Task: estimate the MACE-MPA-0+D3(BJ) (machine-learned potential) result for In₂Se₂S (Cm).
Answer: volume 25.9 Å³ per atom

Task: estimate the optPBE-vdW result for Zr₂ZnSi (P4/mmm).
Answer: density of states within about 0.2 eV of the Fermi level 0.820 states/eV per atom and mean Fermi velocity 3.884 10⁵ m/s